Computed values

Formula	Space group	Functional	Remark	Magnetic moment per atom [μB/atom]
cubic TcMo$_2$W	Fm$\bar{3}$m, #225	r2SCAN	-	0.00
CsCuHg5As4Se12	I-4	r2SCAN+rVV10	-	0.00
InZrS3	P-31m	r2SCAN+rVV10	-	0.00
orthorhombic barium thorate	Pnma, #62	r2SCAN	-	0.00
Ti4NbN5	C2/m	r2SCAN	-	0.00
monoclinic InMnRb$_6$O$_6$	P2$_1$, #4	r2SCAN+U	the magnetic order is undecided	0.29
cubic TiGaAcBaO$_6$	F$\bar{4}$3m, #216	r2SCANh	-	0.00
rhombohedral Lu$_2$PSe	R$\bar{3}$m, #166	r2SCAN+rVV10	-	0.00
rhombohedral Pd$_3$Ca$_2$Li	R$\bar{3}$m, #166	r2SCAN	-	0.00
rhombohedral Ag$_2$PtLi$_2$	R$\bar{3}$m, #166	rev-vdW-DF2	-	0.00
hexagonal Ru$_3$Ti$_3$AsP$_2$	P$\bar{6}$, #174	r2SCAN+rVV10	-	0.00
trigonal NbTiCrO$_6$	P3, #143	r2SCAN	-	0.00
monoclinic MnCdPb$_2$S$_2$Br$_4$	C2/m, #12	r2SCAN+U+rVV10	-	0.00
CaPb2BiAuS5	Cm	rev-vdW-DF2	-	0.00
cubic W$_3$V	Pm$\bar{3}$n, #223	r2SCAN	-	0.00
monoclinic AlMo$_3$Ge$_3$Si$_2$	C2, #5	r2SCAN	-	0.00
orthorhombic MgBaSiS$_4$	Ama2, #40	r2SCAN	-	0.00
monoclinic indium(III) sulfide	Cm, #8	r2SCAN	-	0.00
monoclinic sodium antimony disulfide	C2/c, #15	r2SCAN	-	0.00
ScZrNb4Cu3	P4/nmm	r2SCAN	-	0.00
tetragonal GaKTe$_2$	I4/mcm, #140	r2SCAN+rVV10	-	0.00
orthorhombic Ag$_2$BaSiO$_4$	I222, #23	r2SCANh	-	0.00
hexagonal BiSnPt$_2$	P$\bar{6}$m2, #187	r2SCAN	-	0.00
monoclinic Ta$_2$SnO$_6$	P2/c, #13	r2SCAN	-	0.00
rhombohedral Hf$_2$InNa$_2$O$_2$N$_3$	R$\bar{3}$m, #166	HSE06	-	0.00
Na2N	Cmm2	rev-vdW-DF2	-	0.00
orthorhombic ScLu$_2$O$_3$	Pmmn, #59	r2SCAN	-	0.00
cubic Zr$_7$HfN$_8$	Fm$\bar{3}$m, #225	r2SCAN	-	0.00
Ca5Pb3Zr8O24	R3	r2SCAN	-	0.00
orthorhombic W$_2$Si$_3$O$_{12}$	Cccm, #66	PBEsol	-	0.00
hexagonal BaB$_3$C$_{12}$N$_3$H	P$\bar{6}$, #174	r2SCAN	-	0.00
hexagonal Mo$_2$Si$_3$As$_3$SeS$_3$	P$\bar{6}$, #174	r2SCAN+D4	-	0.00